DFT results

Within r2SCAN with semicore states, an In atom (bonded to 6 O at 2.10 to 2.40 Å) in a-InZnO (In:Zn = 2:1) (pristine, quenched model 5) (remark: such values missed their lab check, which had only other elements; a learned potential made the glass) is found to have a ¹¹⁵In NQCC (C_Q) of 125 MHz.
Within r2SCAN on HSE06 geometries, Al on Zr's site next to La on Hf's site in HfZrO4 in Pc (polar orthorhombic phase, Hf and Zr in alternate (001) planes, charge -1, spin 1/2, about C1 symmetry, nucleus: Hf with 7 O at 2.05 to 2.20 Å, 3.27 Å from the atom with the most spin) (remark: this charge is never the stable one; the isotropic part lacks core polarization) is found to have a ¹⁷⁷Hf isotropic hyperfine parameter a$_{iso}$ of -10.0 MHz and an axial part (A∥ − A$_{iso}$)/2 of the ¹⁷⁷Hf hyperfine tensor of -0.35 MHz.
A C atom (in C9H21O3Ti; bonded to H, O and 2 C; C-O 1.44 Å, C-C 1.51 to 1.52 Å; one of 2 alike) of the adsorbed product of the step O-H* + Ti(OiPr)4 → O-Ti(OiPr)3* + iPrOH on hydroxylated β-Ga2O3(010), with 5.8 terminal OH and 5.8 bridging OH per nm² (coverage 0.73 per nm²) was studied in PBEsol ΔSCF on r2SCAN+rVV10 geometries (remark: not checked against measurements; the product may have lower forms), where its core-level C 1s binding-energy shift (relative to C bonded to H, O and 2 C in gaseous Ti(OiPr)4) equals -0.61 eV.
Within RPBE on r2SCAN geometries, Sb diffusion by exchange with a vacancy in cubic titanium carbide (TiC) in Fm$\bar{3}$m (Ti-site substitutional–vacancy pair, vacancy also on the Ti site) (remark: the same calculation in r2SCAN missed its lab check; a lower path may be missing) is found to have a Q at fixed vacancy concentration of 3.31 eV.